DFT results

NiO in P4/nmm | rev-vdW-DF2 (remark: doubtful) | magnetic moment per atom 0.03 μ_B/atom
SrLaNi3O7 in Cm | PBE+U | magnetic moment per atom 0.00 μ_B/atom
Li2FeTe2 in P-4m2, ε_biax = +1% in the (001) plane | PBEsol (remark: not the ground state) | magnetic moment per atom 0.79 μ_B/atom
Na5NiSC2 in P4/mmm | LDA | magnetic moment per atom 0.11 μ_B/atom
K2CoPtF6 in P4/mmm | LDA (remark: doubtful: a missing or small moment may come from starting with too little spin, or none) | magnetic moment per atom 0.25 μ_B/atom
Au2MnGeS4 in I-42m | PBE | magnetic moment per atom 0.61 μ_B/atom
WReS4 in P-6m2, pressure: 6 GPa | PBE | magnetic moment per atom 0.00 μ_B/atom
FePt2Ni5 in P4/mmm, -0.75% biaxial strain in the (001) plane | LDA | magnetic moment per atom 0.78 μ_B/atom
RuCo in Pm-3m | vdW-DF-cx | magnetic moment per atom 0.77 μ_B/atom
Ti2VSnSe8 in P-3m1, same cell size and shape as Hf2VSnSe8 | LDA | magnetic moment per atom 0.00 μ_B/atom
CoTi in Pm-3m | PBE (remark: doubtful) | magnetic moment per atom 0.42 μ_B/atom
sidorenkite (Na3MnCPO7), +1.6% [010] uniaxial strain | mBJ | magnetic moment per atom 0.38 μ_B/atom
rhombohedral LaFeO3, collinear AFM, moments changing sign from one (0001) plane to the next | WC | magnetic moment per atom 0.00 μ_B/atom; vs lab value: LaFeO3 (orthorhombic perovskite, Pnma): saturation moment per atom 0.0088 μB (single crystal, in a saturating field, weak ferromagnetic moment of canted antiferromagnet)
NbMoCo6 in P-6m2, -2.25% [0001] uniaxial strain | PBEsol (remark: doubtful) | magnetic moment per atom 0.05 μ_B/atom
RuCoPtIr in P4mm, on the lattice of RuCoPtNi | PBE (remark: doubtful) | magnetic moment per atom 0.30 μ_B/atom
Pb4Fe6O13 in Fmm2 | PBE+U | magnetic moment per atom 0.00 μ_B/atom
MoReTe4 in P-6m2, pressure: 0.5 GPa | rVV10 | magnetic moment per atom 0.09 μ_B/atom
Fe4CoPt5 in P4/mmm | r2SCAN | magnetic moment per atom 1.62 μ_B/atom
Fe7Ni in C2/m, ε_biax = +1% in the (001) plane | LDA | magnetic moment per atom 1.85 μ_B/atom
TiBiFe2O6 in R3 | vdW-DF-C09 | magnetic moment per atom 0.02 μ_B/atom
TiNb2MoCo8 in P-4m2, ε_biax = +1% in the (100) plane | PBE | magnetic moment per atom 0.37 μ_B/atom
VNbSe4 in Pmma | PBE | magnetic moment per atom 0.32 μ_B/atom
Sr2ZrRuO6 in P4/mmm | r2SCAN | magnetic moment per atom 0.20 μ_B/atom
GdCrGe3 in P63/mmc | WC | magnetic moment per atom 1.65 μ_B/atom